- AlIn2Ga3As6 (Cm): PBE+D3(BJ) (remark: doubtful: it includes the strain energy of another functional's geometry) enthalpy of mixing ΔH_mix from the Cm end members InGaAs2 and AlGaAs2 8.301 meV/atom